Simulation summary

* Ba2Cu2BiS5 (C2/m): PET-MAD-S 1.6 (machine-learned potential) VRH shear modulus G 25.56 GPa, Hill Young's modulus E$_H$ 65.77 GPa, Poisson's ratio (Hill) 0.287, polycrystalline longitudinal sound velocity 3.976 km s⁻¹, transverse sound velocity v$_t$ of the polycrystalline aggregate 2.174 km s⁻¹, Debye characteristic temperature from elastic data 251.4 K
* Cr$_2$Si$_2$Yb (100) (I4/mmm), slab thickness = 5.6 Å: PBEsol (remark: doubtful) mean NN distance 2.476 Å, slab thickness d between the centres of the outermost atoms 3.910 Å, minimum distance between any two atoms 2.288 Å
* Sn$_3$Y$_5$ (P6$_3$/mcm), As on the Sn site, substitution level 1/12: PBEsol ΔE$_{sub}$ -0.78 eV
* SbSe2 (P-3m1): r2SCAN+rVV10 density of states within about 0.2 eV of the Fermi energy 0.538 states/eV per atom, average electron speed at the Fermi level 4.744 10⁵ m/s